Computed values

PBEsol gives Li2BaMgAsPO8 (P3, No. 143) an excess enthalpy over a mechanical mixture of P-3 Li2BaMgP2O8 and P-3 Li2BaMgAs2O8 of 5.500 meV/atom.